Calculated properties

[LDA] NbSnPtSe2S4, sheet (remark: doubtful): density of states within about 0.4 eV of the Fermi level = 0.386 states/eV per atom
[PET-OMAD-S+D3(BJ) (machine-learned potential)] ordered In0.5Ga0.5S (R3m), freestanding sheet, 1 ML: energy of formation = -0.55 eV per atom
[r2SCAN] intermetallic NbRu2Al (Fm-3m), Pb substitutional on Al (Pb_Al), 1 out of 8: density of states within about 0.4 eV of the Fermi level = 0.360 states/eV per atom
[rev-vdW-DF2] CdTeMoO6 (P-421m), freestanding sheet, number of layers: 2: cleavage energy = 0.45 J/m²
[rev-vdW-DF2] InBr (indium bromide) (Cmcm), freestanding sheet, number of layers: 2: electron affinity = 3.15 eV
[PBEsol] NiNb2S5 (nickel niobium sulfide) (Cmcm), freestanding sheet, number of layers: 2 (remark: doubtful): density of states within about 0.2 eV of the Fermi level = 0.205 states/eV per atom
[HSE06@PBE] BiSb3S3Te3 (Cm), freestanding sheet, number of layers: 2: computed smallest direct gap = 0.711 eV
[HSE06@PBE] SiGe2N4 (P21/m), neutral Si-on-Ge antisite (Si_Ge) (site 2 of 2), supercell of 28 atoms: computed widest gap near the Fermi level = 4.271 eV, computed gap between filled and empty levels = 4.271 eV
[PBE] (11-20) PbCdSeTe surface (R3m), 8.7 Å slab: surface energy = 0.13 J/m²
[r2SCAN] Co3Ni3P4 (cobalt nickel phosphide) (Pmm2), neutral P-on-Co antisite (P_Co) (site 2 of 2), 30-site supercell, all Δμ = 0 relative to the elemental phases: defect formation energy = 2.85 eV
[PBEsol] Pb4S3O, freestanding sheet: electron affinity = 3.10 eV
[PBE+D3(BJ)] ordered Sb2S1.5Te1.5 (P1): computed band gap = 0.35 eV
[HSE06@PBE] MgO (magnesium oxide), (110)-oriented slab, t ≈ 10 Å, outermost Mg atoms replaced with Zn: electron affinity = 4.25 eV
[LDA] Lu3AlO6 (lutetium aluminum oxide) (R-3): volume = 12.0 Å³ per atom
[PBE+D3(BJ)] Bi2Sb2Se3Te3 (Cm), sheet, 3 layers (remark: doubtful): electron affinity = 5.07 eV
[rev-vdW-DF2] SiH (P-3m1), freestanding sheet, number of layers: 3: cleavage energy = 0.20 J/m²
[PBE] Al8AsP3Sb4 (I-4m2): mean electron mass = 0.17 electron masses
[r2SCAN] (1 1 0) sphalerite-type CdSe surface, 4.4 Å slab: mean distance to the nearest neighbour = 2.575 Å, distance between the film's outermost nuclei = 2.586 Å, shortest distance between two atoms = 2.575 Å
[HSEsol] (1 0 0) ordered InTe0.5S0.5 surface (Pmn21), 6.4 Å slab: computed band gap = 0.89 eV
[r2SCAN] (1 1 1) fluorite-type CoSi2 surface (Fm-3m), 12.4 Å slab: surface energy = 1.69 J/m²
[r2SCAN] BiSi15 (P-1), close pair: shortest distance between the two Bi atoms = 2.924 Å
[HSE06] AuBr, I substituting for Br in a sheet, 1 in 18: computed widest gap near the Fermi level = 3.080 eV, computed gap between filled and empty levels = 3.080 eV
[PBE] β-Sn3N4 (P63/m), neutral Cu interstitial (Cu_i), N-rich limit, 28-atom supercell: defect formation energy = 1.22 eV
[PBE] Na6AuCuO4 (sodium gold copper oxide) (Cmmm), neutral Cu vacancy (V_Cu), supercell of 48 atoms: mean outward shift of the defect site's first shell of neighbours = 0.190 Å, largest shift of a host atom = 0.190 Å